Computed values

orthorhombic TaNb<sub>2</sub>HfO<sub>8</sub> (No. 47)
functional: TPSS
remark: doubtful: it includes the strain energy of another functional's geometry
energy of mixing from Nb3HfO8 and Ta3HfO8 in the Pmmm structure: -1.871 meV/atom